DFT results

LaGe2 in Cmmm was studied in r²SCAN, where its volume equals 24.9 Å³/atom.
Zr5Bi in Cmmm, no. 65 was studied in r²SCAN, where its volume equals 23.3 Å³/atom.